First-principles data

We ran LDA on an In_Cd center in tetragonal SnCdSe2 [P4/mmm] (1 in 8) (remark: doubtful: it includes the strain energy of another functional's geometry) and found that its ΔE_sub is -0.1 eV.